Computed values

| Compound | Space group | measured | Theory | Remark | Result |
|---|---|---|---|---|---|
| Rh2O3(II)-type indium oxide | - | In2O3 (Ia-3): thermal conductivity = 10 W/(m K) (300 K); In2O3 (cubic, Ia-3): thermal conductivity = 13.09 W/(m K) (single crystal, 298 K) | DFT (r2SCAN) | - | κL along a at 300 K (BTE, r2SCAN) 11.70 W/mK; κ_lat,b (300 K, BTE, r2SCAN) 11.97 W/mK; κL,c(300 K) from DFT (r2SCAN) + phonon BTE 11.80 W/mK; phonon mean free path at 50% cumulative lattice thermal conductivity at 300 K (BTE, r2SCAN) 87.7 nm; directionally averaged lattice thermal conductivity κl at 300 K for a monoisotopic composition (Peierls–Boltzmann equation, r2SCAN) 11.84 W/mK; four-phonon scattering rate of heat-carrying phonons normalized to their total rate at 300 K (Boltzmann equation, r2SCAN functional) 3.8 % |
| HgCd2Se3 | Cc | - | r2SCAN+rVV10 | - | κL along a at 300 K (BTE, r2SCAN) 0.78 W/mK; κ_lat,b (300 K, BTE, r2SCAN) 0.67 W/mK; κL,c(300 K) from DFT (r2SCAN) + phonon BTE 0.80 W/mK; phonon mean free path at 50% cumulative lattice thermal conductivity at 300 K (BTE, r2SCAN) 10.7 nm; directionally averaged lattice thermal conductivity κl at 300 K for a monoisotopic composition (Peierls–Boltzmann equation, r2SCAN) 0.75 W/mK; four-phonon scattering rate of heat-carrying phonons normalized to their total rate at 300 K (Boltzmann equation, r2SCAN functional) 36.3 % |
| Cu4CdZnSn2S8 | P-42m | - | r2SCAN+rVV10 | - | κL along a at 300 K (BTE, r2SCAN) 7.45 W/mK; κ_lat,b (300 K, BTE, r2SCAN) 7.45 W/mK; κL,c(300 K) from DFT (r2SCAN) + phonon BTE 5.74 W/mK; phonon mean free path at 50% cumulative lattice thermal conductivity at 300 K (BTE, r2SCAN) 154.9 nm; directionally averaged lattice thermal conductivity κl at 300 K for a monoisotopic composition (Peierls–Boltzmann equation, r2SCAN) 7.00 W/mK; four-phonon scattering rate of heat-carrying phonons normalized to their total rate at 300 K (Boltzmann equation, r2SCAN functional) 23.2 % |
| AgCd2AlTe4 | I-42m | - | r2SCAN+rVV10 | - | κL along a at 300 K (BTE, r2SCAN) 2.11 W/mK; κ_lat,b (300 K, BTE, r2SCAN) 2.11 W/mK; κL,c(300 K) from DFT (r2SCAN) + phonon BTE 2.11 W/mK; phonon mean free path at 50% cumulative lattice thermal conductivity at 300 K (BTE, r2SCAN) 96.8 nm; directionally averaged lattice thermal conductivity κl at 300 K for a monoisotopic composition (Peierls–Boltzmann equation, r2SCAN) 2.12 W/mK; four-phonon scattering rate of heat-carrying phonons normalized to their total rate at 300 K (Boltzmann equation, r2SCAN functional) 28.0 % |
| In7GaSb8 | F-43m | - | r2SCAN+rVV10 | without scattering by electrons | κL along a at 300 K (BTE, r2SCAN) 11.28 W/mK; κ_lat,b (300 K, BTE, r2SCAN) 11.28 W/mK; κL,c(300 K) from DFT (r2SCAN) + phonon BTE 11.28 W/mK; directionally averaged lattice thermal conductivity κl at 300 K for a monoisotopic composition (Peierls–Boltzmann equation, r2SCAN) 11.34 W/mK; lattice thermal conductivity along the most conductive direction at 300 K (BTE, r2SCAN) 11.28 W/mK |
| MgCd2Te3 | Imm2 | - | r2SCAN+rVV10 | - | κL along a at 300 K (BTE, r2SCAN) 4.59 W/mK; κ_lat,b (300 K, BTE, r2SCAN) 3.83 W/mK; κL,c(300 K) from DFT (r2SCAN) + phonon BTE 4.17 W/mK; phonon mean free path at 50% cumulative lattice thermal conductivity at 300 K (BTE, r2SCAN) 156.3 nm; directionally averaged lattice thermal conductivity κl at 300 K for a monoisotopic composition (Peierls–Boltzmann equation, r2SCAN) 4.25 W/mK; four-phonon scattering rate of heat-carrying phonons normalized to their total rate at 300 K (Boltzmann equation, r2SCAN functional) 27.2 % |
| InCr(BO3)2 | R-3 | - | DFT (r2SCAN) | without scattering by spins | κL along a at 300 K (BTE, r2SCAN) 22.21 W/mK; κ_lat,b (300 K, BTE, r2SCAN) 22.21 W/mK; κL,c(300 K) from DFT (r2SCAN) + phonon BTE 18.49 W/mK; directionally averaged lattice thermal conductivity κl at 300 K for a monoisotopic composition (Peierls–Boltzmann equation, r2SCAN) 21.17 W/mK; lattice thermal conductivity along the most conductive direction at 300 K (BTE, r2SCAN) 22.21 W/mK |
| Cd2SnSiAs4 | I-4 | - | DFT (r2SCAN) | - | κL along a at 300 K (BTE, r2SCAN) 6.31 W/mK; κ_lat,b (300 K, BTE, r2SCAN) 6.31 W/mK; κL,c(300 K) from DFT (r2SCAN) + phonon BTE 5.67 W/mK; phonon mean free path at 50% cumulative lattice thermal conductivity at 300 K (BTE, r2SCAN) 225.8 nm; directionally averaged lattice thermal conductivity κl at 300 K for a monoisotopic composition (Peierls–Boltzmann equation, r2SCAN) 6.18 W/mK; four-phonon scattering rate of heat-carrying phonons normalized to their total rate at 300 K (Boltzmann equation, r2SCAN functional) 13.6 % |
| tungsten sulfoselenide | P-3m1 | - | r2SCAN+rVV10 | - | κL along a at 300 K (BTE, r2SCAN) 81.39 W/mK; κ_lat,b (300 K, BTE, r2SCAN) 81.39 W/mK; κL,c(300 K) from DFT (r2SCAN) + phonon BTE 1.63 W/mK; phonon mean free path at 50% cumulative lattice thermal conductivity at 300 K (BTE, r2SCAN) 203.8 nm; directionally averaged lattice thermal conductivity κl at 300 K for a monoisotopic composition (Peierls–Boltzmann equation, r2SCAN) 58.69 W/mK; four-phonon scattering rate of heat-carrying phonons normalized to their total rate at 300 K (Boltzmann equation, r2SCAN functional) 2.5 % |
| YAlTeO6 | P-31c | - | DFT (r2SCAN) | - | κL along a at 300 K (BTE, r2SCAN) 12.63 W/mK; κ_lat,b (300 K, BTE, r2SCAN) 12.63 W/mK; κL,c(300 K) from DFT (r2SCAN) + phonon BTE 9.92 W/mK; phonon mean free path at 50% cumulative lattice thermal conductivity at 300 K (BTE, r2SCAN) 46.0 nm; directionally averaged lattice thermal conductivity κl at 300 K for a monoisotopic composition (Peierls–Boltzmann equation, r2SCAN) 11.83 W/mK; four-phonon scattering rate of heat-carrying phonons normalized to their total rate at 300 K (Boltzmann equation, r2SCAN functional) 2.2 % |
| Tl2TiO3 | Pnma | - | DFT (r2SCAN) | - | κL along a at 300 K (BTE, r2SCAN) 0.82 W/mK; κ_lat,b (300 K, BTE, r2SCAN) 1.49 W/mK; κL,c(300 K) from DFT (r2SCAN) + phonon BTE 0.82 W/mK; phonon mean free path at 50% cumulative lattice thermal conductivity at 300 K (BTE, r2SCAN) 4.9 nm; directionally averaged lattice thermal conductivity κl at 300 K for a monoisotopic composition (Peierls–Boltzmann equation, r2SCAN) 1.05 W/mK; four-phonon scattering rate of heat-carrying phonons normalized to their total rate at 300 K (Boltzmann equation, r2SCAN functional) 18.6 % |
| AgGa3As2Se2 | P-4m2 | - | DFT (r2SCAN) | - | κL along a at 300 K (BTE, r2SCAN) 3.09 W/mK; κ_lat,b (300 K, BTE, r2SCAN) 3.09 W/mK; κL,c(300 K) from DFT (r2SCAN) + phonon BTE 0.95 W/mK; phonon mean free path at 50% cumulative lattice thermal conductivity at 300 K (BTE, r2SCAN) 13.3 nm; directionally averaged lattice thermal conductivity κl at 300 K for a monoisotopic composition (Peierls–Boltzmann equation, r2SCAN) 2.40 W/mK; four-phonon scattering rate of heat-carrying phonons normalized to their total rate at 300 K (Boltzmann equation, r2SCAN functional) 22.0 % |
| Ca3Sn2O7 | Cmc21 | - | DFT (r2SCAN) | - | κL along a at 300 K (BTE, r2SCAN) 4.11 W/mK; κ_lat,b (300 K, BTE, r2SCAN) 4.88 W/mK; κL,c(300 K) from DFT (r2SCAN) + phonon BTE 5.30 W/mK; phonon mean free path at 50% cumulative lattice thermal conductivity at 300 K (BTE, r2SCAN) 43.0 nm; directionally averaged lattice thermal conductivity κl at 300 K for a monoisotopic composition (Peierls–Boltzmann equation, r2SCAN) 4.78 W/mK; four-phonon scattering rate of heat-carrying phonons normalized to their total rate at 300 K (Boltzmann equation, r2SCAN functional) 9.0 % |
| K2PdP2 | Cmcm | - | DFT (r2SCAN) | - | κL along a at 300 K (BTE, r2SCAN) 0.97 W/mK; κ_lat,b (300 K, BTE, r2SCAN) 0.80 W/mK; κL,c(300 K) from DFT (r2SCAN) + phonon BTE 1.45 W/mK; phonon mean free path at 50% cumulative lattice thermal conductivity at 300 K (BTE, r2SCAN) 9.7 nm; directionally averaged lattice thermal conductivity κl at 300 K for a monoisotopic composition (Peierls–Boltzmann equation, r2SCAN) 1.08 W/mK; four-phonon scattering rate of heat-carrying phonons normalized to their total rate at 300 K (Boltzmann equation, r2SCAN functional) 14.7 % |
| Rb3AuSn4 | Pmmn | - | r2SCAN+rVV10 | - | κL along a at 300 K (BTE, r2SCAN) 0.37 W/mK; κ_lat,b (300 K, BTE, r2SCAN) 0.34 W/mK; κL,c(300 K) from DFT (r2SCAN) + phonon BTE 0.87 W/mK; phonon mean free path at 50% cumulative lattice thermal conductivity at 300 K (BTE, r2SCAN) 15.8 nm; directionally averaged lattice thermal conductivity κl at 300 K for a monoisotopic composition (Peierls–Boltzmann equation, r2SCAN) 0.53 W/mK; r2SCAN+rVV10 four-phonon scattering fraction for heat-carrying modes at 300 K 15.9 % |
| Ruddlesden–Popper Ba3Sn2O7 | - | - | DFT (r2SCAN) | - | κL along a at 300 K (BTE, r2SCAN) 6.25 W/mK; κ_lat,b (300 K, BTE, r2SCAN) 6.25 W/mK; κL,c(300 K) from DFT (r2SCAN) + phonon BTE 3.32 W/mK; phonon mean free path at 50% cumulative lattice thermal conductivity at 300 K (BTE, r2SCAN) 34.4 nm; directionally averaged lattice thermal conductivity κl at 300 K for a monoisotopic composition (Peierls–Boltzmann equation, r2SCAN) 5.30 W/mK; four-phonon scattering rate of heat-carrying phonons normalized to their total rate at 300 K (Boltzmann equation, r2SCAN functional) 9.4 % |